gaseous Ta(O)Me3⁺ (doublet, cation of: trimethyloxotantalum) was studied in ωB97X-D3(BJ), where its largest C–Ta–O bond angle equals 108 °.